DFT results

PBEsol predicts that Ce-substituted Pca2₁ ZrO2, 12.5% of cation sites (unstressed, one Zr28Ce4O64 SQS, uniform polarization inversion, SA-type oxygen displacement across the cation planes, Pbcm structure on the path) (remark: the same calculation in r2SCAN+rVV10 missed its lab check; real films switch at far lower fields) has an intrinsic coercive field from the path's steepest slope (forward) of 13.4 MV/cm and an intrinsic coercive field from the path's steepest slope (backward) of 13.3 MV/cm.
r²SCAN+rVV10 predicts that Al- and F-doped o-HfO2 (Pca2₁), Al on 3.12% of cation sites and F on 1.56% of anion sites (fully relaxed, one Hf31AlO63F SQS, uniform switching through the tetragonal P4_2/nmc structure) (remark: this method missed its lab check; the tetragonal structure is distorted; real films switch at far lower fields) has an intrinsic coercive field from the path's steepest slope (forward) of 20.8 MV/cm and an intrinsic coercive field from the path's steepest slope (backward) of 19.8 MV/cm.
r2SCAN predicts that polar orthorhombic (Pca21) ZrO2 with Ce on 6.25% of the cation sites ((001) film at -1% biaxial strain, one quasi-random Zr30Ce2O64 cell, uniform polarization reversal with the polar and spacer layers swapping roles) (remark: the same calculation in r2SCAN+rVV10 missed its lab check; real films switch at far lower fields) has an intrinsic coercive field from the path's steepest slope (forward) of 8.6 MV/cm and an intrinsic coercive field from the path's steepest slope (backward) of 8.6 MV/cm.
r²SCAN+rVV10 gives Te-substituted Pca2₁ ZrO2, 3.12% of cation sites (unstressed, one Zr31TeO64 SQS, uniform polarization inversion, SA-type oxygen displacement across the cation planes, Pbcm structure on the path) (remark: this method missed its lab check; real films switch at far lower fields) an intrinsic coercive field from the path's steepest slope (forward) of 14.3 MV/cm and an intrinsic coercive field from the path's steepest slope (backward) of 15.1 MV/cm.
r²SCAN+rVV10 predicts that polar orthorhombic (Pca21) ZrO2 with Ti on 25% of the cation sites (stress-free, one quasi-random Zr24Ti8O64 cell, uniform polarization reversal with the polar and spacer layers swapping roles) (remark: this method missed its lab check; real films switch at far lower fields) has an intrinsic coercive field from the path's steepest slope (forward) of 3.7 MV/cm and an intrinsic coercive field from the path's steepest slope (backward) of 8.4 MV/cm.
PBEsol predicts that wurtzite GaN with Y on 16.7% of the cation sites (stress-free, one quasi-random Ga40Y8N48 cell, uniform polarization reversal through the layered hexagonal structure) (remark: the same calculation in r2SCAN+rVV10 missed its lab check; real films switch at far lower fields) has an intrinsic coercive field from the path's steepest slope (forward) of 29.0 MV/cm and an intrinsic coercive field from the path's steepest slope (backward) of 29.0 MV/cm.
r²SCAN+rVV10 gives Ge-substituted Pca2₁ Hf0.5Zr0.5O2, 18.8% of cation sites (unstressed, one Hf13Zr13Ge6O64 SQS, uniform polarization inversion, SA-type oxygen displacement across the cation planes, Pbcm structure on the path) (remark: this method missed its lab check; the polar phase is strongly distorted; real films switch at far lower fields) an intrinsic coercive field from the path's steepest slope (forward) of 23.0 MV/cm and an intrinsic coercive field from the path's steepest slope (backward) of 19.3 MV/cm.
LDA predicts that polar orthorhombic (Pca21) HfO2 with Mn on 3.12% of the cation sites and compensating vacancies on 1.56% of the O sites (unstressed, one Hf31MnO63 SQS, uniform polarization inversion, SA-type oxygen displacement across the cation planes, Pbcm structure on the path) (remark: the same calculation in r2SCAN+rVV10 missed its lab check; real films switch at far lower fields) has an intrinsic coercive field from the path's steepest slope (forward) of 17.7 MV/cm and an intrinsic coercive field from the path's steepest slope (backward) of 17.7 MV/cm.